DFT results

compound; case; theory; remark; result
a free-standing (010) film of 6 cation layers cut from polar orthorhombic (Pca21) Hf0.5Zr0.5O2; polar axis c, Hf and Zr in alternate planes, with 2 NH3 taken up on each face per 27 Å² cell; LDA on r²SCAN+rVV10 geometries; "not checked against measurements; the bare film is only metastable"; energy of adsorption on the initially bare film, per NH3 (negative when energetically favoured) -1.654 eV
freestanding (001)-oriented HfO2 thin film 6 cation layers thick, cut from the ferroelectric orthorhombic Pca2_1 phase; ε_biaxial = -3%, 1 OH⁻(ads) on P+ and 1 H⁺(ads) on P− per cell of area 25 Å², polar axis ∥ [001]; LDA on r²SCAN+rVV10 geometries; "not checked against measurements; rough, as the bare film leaves this phase"; formation energy per pair of surface charges from the clean film and H2O (negative when energetically favoured) -1.246 eV
freestanding (101)-oriented ZrO2 thin film 8 cation layers thick, cut from the ferroelectric orthorhombic Pca2_1 phase; polar axis along c, 1 O replaced by NH on each surface per 37 Å² cell; r²SCAN+rVV10; "not checked against measurements; includes the effect of the field from its faces' net charge; the bare film is only metastable; it may have no barrier to the lower form; only metastable"; energy of reaction of the bare film with NH3 to release H2O, per O replaced by NH (exothermic if negative) 0.951 eV